First-principles data

a single Cu adatom at an A step (with a square microfacet), with Ta in every second site of its edge, of Cu(111) by DFT (PBEsol) (remark: the added element's arrangement is assumed) => step attachment energy at the ascending step edge, relative to the terrace (negative if bound to the step) -0.966 eV
single Rh adatom at an A step (with a square microfacet) of Ir(111) by RPBE => step attachment energy at the ascending step edge, relative to the terrace (negative if bound to the step) -1.234 eV
a single Ag adatom at a B step (with a triangular microfacet) of Co(0001) by r2SCAN+rVV10 => step attachment energy at the ascending step edge, relative to the terrace (negative if bound to the step) -0.408 eV
a single Rh adatom at a B step (with a triangular microfacet), with In in every second site of its edge, of Rh(111) by DFT (PBEsol) (remark: the adatom is metastable, as it's lower once it enters or rearranges the surface; the added element's arrangement is assumed) => step attachment energy at the ascending step edge, relative to the terrace (negative if bound to the step) -0.986 eV